ordered Sc1.5Al0.5N in P6_3/mmc, neutral aluminum vacancy (V_Al), 48-atom cell; LDA; density of states within about 0.4 eV of the Fermi level: 0.403 states/eV per atom
ordered Mg3Ga0.5Al0.5 in P4/mmm, germanium on the aluminum site (Ge_Al), 1 in 4; r2SCAN+SOC; density of states within about 0.4 eV of the Fermi level: 0.378 states/eV per atom
Pt3Ru5 in Cmm2; HSE06; density of states within about 0.4 eV of the Fermi level: 0.917 states/eV per atom
TaCs2Br4I2 in I4/mmm; PBEsol (remark: doubtful: a missing or small moment may come from starting with too little spin, or none); density of states within about 0.4 eV of the Fermi level: 0.736 states/eV per atom
CuIr3 in P4/mmm, rhodium on the iridium site (Rh_Ir) (next to 12 Ir), 16.7% Rh; PBEsol; density of states within about 0.4 eV of the Fermi level: 0.905 states/eV per atom
In3AgPtIrY3 in P3, neutral silver on the indium site (Ag_In), 27-atom cell; HSE06; density of states within about 0.4 eV of the Fermi level: 0.459 states/eV per atom
Ga4Mn in R-3m, chromium on the manganese site (Cr_Mn), 1 in 6; BEEF-vdW; density of states within about 0.4 eV of the Fermi level: 0.352 states/eV per atom; spin polarisation near the Fermi level: 2.37 %; net spin moment of the cell: 0.684 μB; largest spin moment on one atom: 1.056 μB
GaCoFe2 in P4/mmm; BEEF-vdW; density of states within about 0.4 eV of the Fermi level: 0.770 states/eV per atom; spin polarisation near the Fermi level: -64.02 %; largest spin moment on one atom: 2.443 μB
B20 AlPd, copper on the aluminum site (Cu_Al), 1 in 16; HSE06; density of states within about 0.4 eV of the Fermi level: 0.287 states/eV per atom
Fe2Mn3Ge3 in P6_3/mcm, silicon on the germanium site (Si_Ge), 1 in 12; HSE06; density of states within about 0.4 eV of the Fermi level: 0.254 states/eV per atom; spin polarisation near the Fermi level: -23.14 %; net spin moment of the cell: 59.28 μB; largest spin moment on one atom: 3.673 μB
CuRh3Y2 in R-3m; TM; density of states within about 0.4 eV of the Fermi level: 0.747 states/eV per atom
BiZr in P4/nmm, neutral bismuth self-interstitial (Bi_i), 32-atom cell; optB88-vdW; density of states within about 0.4 eV of the Fermi level: 0.638 states/eV per atom
CuO in Fm-3m; r2SCAN; density of states within about 0.4 eV of the Fermi level: 0.711 states/eV per atom
CoTiSi in P31m, lutetium on the titanium site (Lu_Ti), 1 in 9; HSE06; density of states within about 0.4 eV of the Fermi level: 0.335 states/eV per atom
IrAl3 in P63/mmc, Li substituting for Ir, 25% Li; HSE06; density of states within about 0.4 eV of the Fermi level: 0.214 states/eV per atom
Pd2Mo in I4/mmm; vdW-DF3-opt1; density of states within about 0.4 eV of the Fermi level: 0.751 states/eV per atom
RuLaNAs in P4/nmm; TM; density of states within about 0.4 eV of the Fermi level: 0.425 states/eV per atom
A15 IrCr3, tin on the iridium site (Sn_Ir), 25% Sn; MS1; density of states within about 0.4 eV of the Fermi level: 1.104 states/eV per atom
Rh3Cr in Pm-3m, cadmium on the chromium site (Cd_Cr), 1 in 8; HSE06; density of states within about 0.4 eV of the Fermi level: 0.717 states/eV per atom; spin polarisation near the Fermi level: 20.99 %; net spin moment of the cell: 14.7 μB; largest spin moment on one atom: 3.446 μB
ZrHfCS in P-6m2, neutral sulfur vacancy (V_S) (next to 6 Zr), 32-atom cell; r2SCAN+SOC; density of states within about 0.4 eV of the Fermi level: 0.254 states/eV per atom
La4Ge2As in I-42d, aluminum on the germanium site (Al_Ge), 1 in 8; HSE06; density of states within about 0.4 eV of the Fermi level: 0.600 states/eV per atom
Pd3Ni2Ir in Amm2; MS-PBEl; density of states within about 0.4 eV of the Fermi level: 1.014 states/eV per atom; spin polarisation near the Fermi level: -21.33 %; largest spin moment on one atom: 1.175 μB
Ag2CoSc3 in Cmmm; r2SCAN+rVV10; density of states within about 0.4 eV of the Fermi level: 0.705 states/eV per atom
MoNb4CN4 in P3m1, hafnium on the niobium site (Hf_Nb) (site 2 of 4), 1 in 16; r2SCAN; density of states within about 0.4 eV of the Fermi level: 0.213 states/eV per atom